compound, theory, remark, reaction energy at infinite separation of the adsorbed species [eV]
reaction cyclo[CH(SiCl2)CHCHCHCH]* → cyclo[CH(SiCl)CHCHCHCH]* + Cl* on Ni/Si-terminated NiSi(010) (axes b < a < c), optB88-vdW//rev-vdW-DF2, not checked against measurements, -0.18
the reaction cyclo[CCCCHCH(O)CH]* + O* → cyclo[CCCCCH(O)CH]* + OH* on Mo(110), r²SCAN+rVV10//rev-vdW-DF2, not checked against measurements, 0.90